Computed values

wurtzite GaN (space group P6$_3$mc, #186), fluorine–scandium defect pair ($\mathrm{F_{i}}$–$\mathrm{Sc_{Ga}}$), charge 0, spin 1/2, about Cs symmetry, nucleus: F with 1 Sc at 1.94 Å and 1 N at 2.17 Å, part of the defect, 2.17 Å from the atom with the most spin | r2SCAN on HSE06 geometries (remark: this charge is never the stable one; in a test radical the isotropic part was over 25% off the all-electron value) | ¹⁹F isotropic hfc constant: 330 MHz | anisotropic hf coupling A$_{aniso}$ of ¹⁹F (A∥ = A$_{iso}$ + 2A_aniso): 154 MHz
rutile (O$_2$Ti), magnesium–fluorine defect pair ($\mathrm{Mg_{Ti}}$–$\mathrm{F_{O}}$), charge 0, spin 1/2, about C1 symmetry, nucleus: F with 1 Mg at 2.01 Å and 2 Ti at 2.09 to 2.11 Å, part of the defect, 2.6 Å from the atom with the most spin | PBEsol on HSE06 geometries (remark: this charge is never the stable one; in a test radical the isotropic part was over 25% off the all-electron value) | ¹⁹F isotropic hfc constant: -7.35 MHz | anisotropic hf coupling A$_{aniso}$ of ¹⁹F (A∥ = A$_{iso}$ + 2A_aniso): -2.17 MHz
monoclinic O$_2$Zr (space group P2$_1$/c, #14), fluorine–titanium defect pair ($\mathrm{F_{i}}$–$\mathrm{Ti_{Zr}}$), charge -2, spin 1/2, about C1 symmetry, nucleus: F with 3 Zr at 2.21 to 2.38 Å and 5 O at 2.30 to 2.53 Å, part of the defect, 3.26 Å from the atom with the most spin | r2SCAN on HSE06 geometries (remark: in a test radical the isotropic part was over 25% off the all-electron value) | ¹⁹F isotropic hfc constant: 2.42 MHz | anisotropic hf coupling A$_{aniso}$ of ¹⁹F (A∥ = A$_{iso}$ + 2A_aniso): 3.53 MHz
MgO (space group Fm-3m), F on O's site next to Sc on Mg's site, charge +1, spin 1/2, about C2v symmetry, nucleus: F with 5 Mg at 2.08 to 2.24 Å and 1 Sc at 2.26 Å, part of the defect, 2.26 Å from the atom with the most spin | r2SCAN on HSE06 geometries (remark: in a test radical the isotropic part was over 25% off the all-electron value) | ¹⁹F isotropic hfc constant: 47.2 MHz | anisotropic hf coupling A$_{aniso}$ of ¹⁹F (A∥ = A$_{iso}$ + 2A_aniso): 32.0 MHz
monoclinic HfO$_2$ (space group P2$_1$/c, #14), fluorine–niobium defect pair ($\mathrm{F_{i}}$–$\mathrm{Nb_{Hf}}$), charge +1, spin 1/2, about C1 symmetry, nucleus: F with 2 O at 2.09 to 2.34 Å and 3 Hf at 2.23 to 2.42 Å, part of the defect, 2.09 Å from the atom with the most spin | r2SCAN on HSE06 geometries (remark: in a test radical the isotropic part was over 25% off the all-electron value) | ¹⁹F isotropic hfc constant: 325 MHz | anisotropic hf coupling A$_{aniso}$ of ¹⁹F (A∥ = A$_{iso}$ + 2A_aniso): 189 MHz
theta-Al2O3 (space group C2/m), F on O's site next to F on O's site, charge +1, spin 1/2, on the O site with 3 Al at a mean 1.83 Å and the O site with 3 Al at a mean 1.79 Å, about C1 symmetry, nucleus: F with 3 Al at 1.85 to 2.12 Å, part of the defect, 1.85 Å from the atom with the most spin | PBEsol on HSE06 geometries (remark: this charge is never the stable one; in a test radical the isotropic part was over 25% off the all-electron value) | ¹⁹F isotropic hfc constant: 786 MHz | anisotropic hf coupling A$_{aniso}$ of ¹⁹F (A∥ = A$_{iso}$ + 2A_aniso): 50.3 MHz
cassiterite (O$_2$Sn), zinc–fluorine defect pair ($\mathrm{Zn_{Sn}}$–$\mathrm{F_{O}}$), charge 0, spin 1/2, about Cs symmetry, nucleus: F with 2 Sn at 2.11 to 2.12 Å, part of the defect, 3.33 Å from the atom with the most spin | PBEsol on HSE06 geometries (remark: in a test radical the isotropic part was over 25% off the all-electron value) | ¹⁹F isotropic hfc constant: -3.02 MHz | anisotropic hf coupling A$_{aniso}$ of ¹⁹F (A∥ = A$_{iso}$ + 2A_aniso): 0.12 MHz